DFT results

Calculations on interstitial F complexed with a vanadium-for-Si substitution in 4H-SiC (4H polytype, charge -1, spin 1/2, on the hexagonal site of Si, about Cs symmetry, nucleus: Si with 4 C at 1.89 to 1.91 Å, 3.11 Å from the atom with the most spin, mean of 2 alike) with r2SCAN on HSE06 geometries (remark: the isotropic part lacks core polarization) yield an isotropic ²⁹Si hyperfine coupling a of -6.53 MHz and an axial ²⁹Si hyperfine coupling b (A∥ = a + 2b) of -0.83 MHz. With DD-PBE0 on HSE06 geometries, we obtain for the Ni–Zn complex (Ni$_{i}$–Zn$_{Si}$) in Si (charge 0, spin 1, about C3v symmetry, nucleus: Si with 4 Si at 2.34 to 2.36 Å, 4.92 Å from the atom with the most spin, mean of 3 alike) (remark: the ground state is unsure; the isotropic part lacks core polarization) an isotropic ²⁹Si hyperfine coupling a of -8.13 MHz and an axial ²⁹Si hyperfine coupling b (A∥ = a + 2b) of -1.98 MHz. Calculations on the Hf–Hf complex (Hf$_{Si}$–Hf$_{Si}$) in β-Si$_3$N$_4$ (charge -1, spin 1/2, about C1 symmetry, nucleus: Si with 4 N at 1.68 to 1.74 Å, 3.24 Å from the atom with the most spin) with DD-PBE0 on HSE06 geometries (remark: the isotropic part lacks core polarization) yield an isotropic ²⁹Si hyperfine coupling a of -6.33 MHz and an axial ²⁹Si hyperfine coupling b (A∥ = a + 2b) of -0.55 MHz. With PBEsol on HSE06 geometries, we obtain for the P–C complex (P$_{Si}$–C$_{N}$) in sinoite (Si$_2$N$_2$O) (charge -1, spin 1/2, about C1 symmetry, nucleus: Si with 1 O at 1.63 Å and 3 N at 1.73 to 1.75 Å, 2.99 Å from the atom with the most spin) (remark: this charge is never the stable one; the isotropic part lacks core polarization) an isotropic ²⁹Si hyperfine coupling a of 5.11 MHz and an axial ²⁹Si hyperfine coupling b (A∥ = a + 2b) of -1.32 MHz. Calculations on the K–Ga complex (K$_{i}$–Ga$_{Si}$) in low quartz (SiO$_2$) (charge +1, spin 1/2, about C1 symmetry, nucleus: Si with 4 O at 1.59 to 1.69 Å, 1.69 Å from the atom with the most spin) with HSE06 hybrid DFT (remark: HSE06, which gave the structure, may spread the hole too far; the isotropic part lacks core polarization) yield an isotropic ²⁹Si hyperfine coupling a of 26.2 MHz and an axial ²⁹Si hyperfine coupling b (A∥ = a + 2b) of -0.78 MHz. With PBEsol on HSE06 geometries, we obtain for a Ta-for-Si substitution (Ta$_{Si}$) in zinc-blende Si$_{0.5}$Ge$_{0.5}$ (F$\bar{4}$3m) (an ordered alloy, charge -1, spin 1, about Td symmetry, nucleus: Si with 4 Ge at 2.40 Å, 6.8 Å from the atom with the most spin, mean of 12 alike) (remark: the isotropic part lacks core polarization) an isotropic ²⁹Si hyperfine coupling a of -1.97 MHz and an axial ²⁹Si hyperfine coupling b (A∥ = a + 2b) of -0.04 MHz. With r2SCAN on HSE06 geometries, we obtain for the vacancy–Si complex (V$_{Al}$–Si$_{Al}$) in alpha-Al$_2$O$_3$ (charge -1, spin 1/2, about C1 symmetry, nucleus: Si with 6 O at 1.75 to 1.88 Å, part of the defect, 7.92 Å from the atom with the most spin) (remark: the isotropic part lacks core polarization) an isotropic ²⁹Si hyperfine coupling a of 0.31 MHz and an axial ²⁹Si hyperfine coupling b (A∥ = a + 2b) of -0.09 MHz. With r2SCAN on HSE06 geometries, we obtain for the Si–Ge complex (Si$_{Al}$–Ge$_{Al}$) in AlN (charge +1, spin 1/2, about Cs symmetry, nucleus: Si with 4 N at 1.72 to 1.80 Å, part of the defect, 3.22 Å from the atom with the most spin) (remark: this charge is never the stable one; the isotropic part lacks core polarization) an isotropic ²⁹Si hyperfine coupling a of -2.21 MHz and an axial ²⁹Si hyperfine coupling b (A∥ = a + 2b) of -3.36 MHz. Calculations on a Sb-for-Hf substitution (Sb$_{Hf}$) in HfSiO$_4$ (I4$_1$/amd) (charge 0, spin 1/2, about D2d symmetry, nucleus: Si with 4 O at 1.62 to 1.63 Å, 3.63 Å from the atom with the most spin, mean of 4 alike) with r2SCAN on HSE06 geometries (remark: this charge is never the stable one; the isotropic part lacks core polarization) yield an isotropic ²⁹Si hyperfine coupling a of -14.2 MHz and an axial ²⁹Si hyperfine coupling b (A∥ = a + 2b) of -1.61 MHz. With DD-PBE0 on HSE06 geometries, we obtain for the Si–As complex (Si$_{Ge}$–As$_{Ge}$) in argutite (GeO$_2$) (charge 0, spin 1/2, about C2v symmetry, nucleus: Si with 6 O at 1.78 to 1.86 Å, part of the defect, 2.86 Å from the atom with the most spin) (remark: this charge is never the stable one; the isotropic part lacks core polarization) an isotropic ²⁹Si hyperfine coupling a of -17.7 MHz and an axial ²⁹Si hyperfine coupling b (A∥ = a + 2b) of 0.26 MHz. With HSE06 hybrid DFT, we obtain for the Si–Si complex (Si$_{Hf}$–Si$_{Hf}$) in ordered Hf$_{0.5}$Zr$_{0.5}$O$_2$ (Pc) (polar orthorhombic phase, Hf and Zr in alternate (001) planes, charge +1, spin 1/2, about C1 symmetry, nucleus: Si with 5 O at 1.68 to 1.81 Å, part of the defect, 1.81 Å from the atom with the most spin) (remark: a lower, rearranged state exists; the isotropic part lacks core polarization) an isotropic ²⁹Si hyperfine coupling a of 32.4 MHz and an axial ²⁹Si hyperfine coupling b (A∥ = a + 2b) of -0.47 MHz.